Calculated properties

surface reaction cyclo[CH(SiI<sub>2</sub>)CHCHCHCH]* → (Cp)* + SiI<sub>2</sub>* over the (131) surface of C54-type TiSi<sub>2</sub>, Si/Ti-terminated, axis setting a < b < c
functional: rev-vdW-DF2
d<sub>TS</sub>(Si-C), breaking bond: 2.63 Å
TS imaginary mode frequency with a frozen slab (absolute value): 215 1/cm
q<sub>Bader</sub>(ads) at the TS: -1.46 e
ZPE(TS) − ZPE(reactant state): -0.05 eV